Simulation summary

We ran WC on B11 TiAu (ε_biax = +3% in the (110) plane) and found that its 589 nm reflectivity is 57.30 %, its RI at 589 nm is 3.087, its absorption index k at 589 nm is 3.495, its RI at 193 nm is 1.268 and its absorption index k at 193 nm is 2.355. When TaCo₂Al (space group Fm3̄m) (biaxially strained by +2% in the (110) plane, cell otherwise fixed) is calculated with PBEsol, the mean nearest-neighbour distance is 2.565 Å, the shortest bond length from Co to its first coordination sphere is 2.564 Å and the first-shell Co bond distance (max.) is 2.603 Å. When TlUF₆ (space group R3̄) is calculated with HISS (remark: doubtful; without LO-TO splitting), the highest optical phonon frequency at Γ is 626 cm^-1. We ran PET-OMat-S (machine-learned potential) on Ta2MnPd9 (space group I4/mmm) (I4/mmm order with 67% unlike pairs) (remark: not the ground state) and found that its G_VRH is 72.98 GPa, its VRH Young's modulus is 195.2 GPa, its Γ-point frequency of the computational cell's topmost phonon branch is 221.0 cm^-1, its energy relative to the P4/mmm ordering is 7.687 meV atom⁻¹, its Voigt-Reuss-Hill Poisson ratio ν_VRH is 0.338 and its aggregate compressional wave velocity VP is 4.930 km s⁻¹.